crystal  space group  theory  result
Y2Zn17  R-3m  r²SCAN  field gradient Vzz (Y) -0.29 ×10²¹ V/m²; field gradient's asymmetry (Y) 0.00
Ca2Zn6Si3  P-62m  r²SCAN  field gradient Vzz (Ca) -0.15 ×10²¹ V/m²; field gradient's asymmetry (Ca) 0.00; quadrupole coupling size (Ca) 0.150 MHz; highest NQR line (Ca) 0.032 MHz; field gradient Vzz (Si) -1.52 ×10²¹ V/m²; field gradient's asymmetry (Si) 0.88
Ba3SrMg3  Cmmm  r²SCAN  field gradient Vzz (Sr) 1.93 ×10²¹ V/m²; field gradient's asymmetry (Sr) 0.90; quadrupole coupling size (Sr) 14.3 MHz; highest NQR line (Sr) 2.21 MHz
PrB2O4Cl  P-1  r²SCAN  field gradient Vzz (Cl) -4.10 ×10²¹ V/m²; field gradient's asymmetry (Cl) 0.59; quadrupole coupling size (Cl) 8.10 MHz; highest NQR line (Cl) 4.28 MHz